| crystal | space group | system | method | result |
|---|---|---|---|---|
| TiPdTe₄ | P2/m, No. 10 | - | rVV10 | calculated density 6.628 g/cc; ⟨dNN⟩ 2.776 Å; lattice parameter a 6.089 Å; unit cell dimension b 4.003 Å; length of lattice vector c 6.833 Å; lattice angle β of the conventional cell 90.15 deg |
| Cr₂MoN₃ | P3̄m1, No. 164 | - | SevenNet-0 (machine-learned potential) | bulk modulus K 313 GPa |
| NaLaS2 | I41/amd | - | DFT (PBEsol) | enthalpy of formation -1.9 eV/atom |
| Sr6SnPbO2 | Fm-3m | - | DFT (PBE) | calculated density 5.233 g/cc; ⟨dNN⟩ 2.813 Å; lattice parameter a 10.39 Å; mean distance between the strontium site and the 2 closest atoms 2.597 Å |
| ZrMoN₂ | P3̄m1, No. 164 | +2% (112̄0) biaxial strain | DFT (PBE) | perpendicular strain ε⊥ along the (112̄0) normal -1.335 % |
| Pb2TiSnO6 | I4mm | - | DFT (PBEsol) | theoretical smallest direct gap 2.609 eV |
| WMoS₄ | - | 2D form, +0.5% in-plane biaxial strain | DFT (PBE) | lowest optical-branch frequency at the BZ center (negative for an imaginary mode) 139.7 cm-1 |
| Pb₆S₅Se | C2/m, No. 12 | at 4 GPa | DFT (PBE) | theoretical smallest direct gap 0.195 eV |